Calculated properties

reaction HBr* → Br* + H* on Si-terminated C54-TiSi2(111) precovered with 18.4 Si per nm², in-plane cell area 1.36 nm² by r2SCAN+rVV10//rev-vdW-DF2 (remark: the same calculation in rev-vdW-DF2 missed its lab check on clean surfaces' barriers; the surface itself rearranges; the layer rearranges into a lower form than its reference; the layer is metastable; a lower path, on which other bonds change too, may exist) → energy of the transition state relative to the gas-phase reactant -0.47 eV
surface reaction Mo(N(CH3)2)4(ads) → Mo(CH3NCH2)(N(CH3)2)3(ads) + H(ads) on Mo(110) at a preadsorbed Si coverage of 14.3 nm⁻², in-plane cell area 1.75 nm² by rev-vdW-DF2 (remark: this method missed its lab check on clean surfaces' barriers) → energy of the transition state relative to the gas-phase reactant -0.74 eV
RhCl(CO)2(ads) → Rh(CO)2(ads) + Cl(ads) on Rh(111) at a B precoverage of 23.8 nm⁻², in-plane cell area 1.01 nm² by RPBE//rev-vdW-DF2 (remark: the layer has a lower arrangement that the search missed; the barrier may be too high, as the path starts above the reactants' lowest state; the saddle has no imaginary mode on a rigid slab; the surface itself rearranges; the layer rearranges into a lower form than its reference) → energy of the transition state relative to the gas-phase reactant -2.65 eV, energy of the transition state less that on the clean surface, both relative to the gas -0.93 eV
reaction Ru(EtCp)(dmpd)* → Ru(cyclo[C(CHCH3)CHCHCHCH])(dmpd)* + H* on Ru(0001) precovered with 5.0 O per nm², 1.59 nm² cell, dmpd: 2,4-dimethylpentadienyl by rev-vdW-DF2 (remark: this method missed its lab check on clean surfaces' barriers; the barrier may be too high, as the path starts above the reactants' lowest state; any barrier to entering the layer is left out) → energy of the transition state relative to the gas-phase reactant -0.84 eV